Simulation summary

When Lu2C3N6 (R32) (biaxial ε∥ = +2.25%, (10-10) plane) is calculated with PET-MAD-S 1.6 (machine-learned potential), the energy relative to the unstrained cell is 7.219 meV/atom and the mean in-plane stress, positive in tension is 3.458 GPa.

We ran PBEsol on tetragonal yttrium orthoniobate (biaxial ε∥ = +1.6%, (001) plane) and found that its energy relative to the unstrained cell is 6.304 meV/atom and its mean in-plane stress, positive in tension is 5.031 GPa.

We ran GFN1-xTB (tight binding) on Ti6SeO5 (P-62m) (biaxial ε∥ = +2%, (10-10) plane) and found that its energy relative to the unstrained cell is 8.202 meV/atom and its mean in-plane stress, positive in tension is 5.475 GPa.

When CoGe (cobalt monogermanide) (Pnma) (biaxial ε∥ = -2%, (010) plane) is calculated with PET-OMAD-S (machine-learned potential), the energy relative to the unstrained cell is 3.219 meV/atom and the mean in-plane stress, positive in tension is -2.002 GPa.

We ran GAM on AgInTe2 (silver indium ditelluride) (I-42m) (biaxial ε∥ = +1%, (110) plane) and found that its energy relative to the unstrained cell is 0.536 meV/atom and its mean in-plane stress, positive in tension is 0.321 GPa.

We ran PBEsol on Sc2S2Te (Immm) (+3% biaxial strain in the (100) plane) and found that its energy relative to the unstrained cell is 14.82 meV/atom and its mean in-plane stress, positive in tension is 3.353 GPa.

We ran GFN1-xTB (tight binding) on Nb (columbium) (Fddd) (biaxial ε∥ = +1.5%, (010) plane) and found that its energy relative to the unstrained cell is 1.770 meV/atom and its mean in-plane stress, positive in tension is 0.917 GPa.

We ran Stillinger-Weber (force field) on ZnSe (zinc monoselenide) (under uniaxial strain of +1% in the [110] direction, other dimensions fixed) and found that its energy relative to the unstrained cell is 0.729 meV/atom and its uniaxial stress, positive in tension is 1.076 GPa.